Simulation summary

Sn6SiO8 (F-43m), at 7.5 GPa
functional: HISS
calculated smallest direct gap: 2.103 eV

AlBP2 (R3m), at 8 GPa
functional: DFT-r2SCAN
lowest Γ-point phonon frequency excluding acoustic modes (imaginary reported as negative): 134.4 cm^-1

Al3 Hf2 Ir3 Mg3 Ti1 (Imm2, #44), +0.75% (001) biaxial strain
functional: MACE-MPA-0 (machine-learned potential)
total energy per atom referenced to zero strain: 0.637 meV per atom
mean in-plane stress σ_∥ (positive = tensile): 0.838 GPa

Nb2 Ta1 (Cmcm, #63)
functional: BLYP
average volume per atom: 18.8 Å³ per atom

Fe1 Gd1 Mn1 Si2 (I-4m2, #119)
functional: DFT-PBEsol
magnetic moment per atom: 1.94 μ_B/atom

ordered Ge0.2Si0.8 (C2/m, #12)
functional: DFT-HSE06
calculated smallest direct gap: 1.471 eV

ZnAl2O4 spinel (Fd-3m, #227), -1% (110) biaxial strain
functional: DFT-r2SCAN
calculated bandgap energy: 4.80 eV

D022 Pd3In, +2% (110) biaxial strain
functional: PET-OMAD-S (machine-learned potential)
lowest Γ-point phonon frequency excluding acoustic modes (imaginary reported as negative): 127.1 cm^-1

Y2LuGaO (P4/mmm), at 15 GPa
functional: DFT-HSE06
lowest Γ-point phonon frequency excluding acoustic modes (imaginary reported as negative): 118.9 cm^-1

Hg3 Se1 Te3 Zn1 (R3m, #160)
functional: DFT-PBEsol
remark: without LO-TO splitting
top zone-centre optical mode: 181 cm^-1

Co1 Ni1 P4 W2 (P-3m1, #164)
functional: rev-vdW-DF2
D(E) averaged from about 0.2 eV below to about 0.2 eV above E_F: 0.332 states/eV per atom

Co2 Cu1 Mg3 (Cmmm, #65)
functional: AM05
average volume per atom: 13.8 Å³ per atom

Bi1 Ge1 In1 S1 (P3m1, #156)
functional: CAM-B3LYP
calculated smallest direct gap: 2.749 eV

ScGe2SbTe5 (Cm)
functional: MS2
remark: doubtful
calculated bandgap energy: 0.40 eV

Ag1 P1 Sr2 (R-3m, #166)
functional: PET-OMat-S (machine-learned potential)
remark: without LO-TO splitting
top zone-centre optical mode: 205 cm^-1

Co2 Fe1 Sn4 (I4/mmm, #139)
functional: optB88-vdW
formation energy from the elements: 0.19 eV per atom